DFT results

MgRu3B4 (space group Cmcm)
functional: r2SCAN
colour parameter L*: 74
CIELAB a*: 0.00
color parameter b*: -1
CIE 1976 a,b chroma: 1

Ba3AsCl3 (space group No. 221)
functional: HSE06
calculated bandgap energy: 1.61 eV

lead manganese fluoride (PbMnF4) (space group No. 15)
functional: r2SCAN+U
shortest Mn–F bond length: 2.09 Å
shortest Pb–F bond length: 2.33 Å

lanthanum yttrium cobalt oxide (LaYCo2O6) (space group No. 26)
functional: r2SCAN+U
mean Bader charge on lanthanum atoms: 2.15 e
mean Bader charge on yttrium atoms: 2.25 e
mean Bader charge on cobalt atoms: 1.50 e
mean Bader charge on oxygen atoms: -1.23 e

strontium rhodium silicide (SrRh3Si2) (space group No. 74)
functional: r2SCAN
spectral width of the indefinite-permittivity range: 0.00 eV
mean imaginary part of the interband dielectric function from 800 to 2500 nm: 21

intermetallic CaAuCdIn (space group No. 36)
functional: r2SCAN
Fermi-level DOS including spin-orbit effects: 0.38 per eV per atom

yttrium cobalt copper silicide (YCoCuSi2) (space group No. 119)
functional: r2SCAN
ε1 at 633 nm: -2.5
ε2 at 633 nm: 18

Y4O4S3 (space group No. 38)
functional: r2SCAN
electron effective mass for density of states calculations: 0.97 mₑ
effective density of states at the conduction band edge at 300 K: 2.4e+19 cm⁻³
CB1–CB2 separation: 0.92 eV
effective hole mass: 0.94 mₑ
density-of-states mass md* for holes: 1.3 mₑ
valence band effective density of states Nv at 300 K: 3.6e+19 cm⁻³